DFT results

According to r²SCAN+U, Mn3Ba4O10 [Cmce] has a volume of 14 Å3/atom. At the r²SCAN+D4 level, the (011) facet of dimorphite (tetraarsenic trisulfide) (remark: perhaps lowered by a distortion) shows a γ_surf of 0.1 J/m².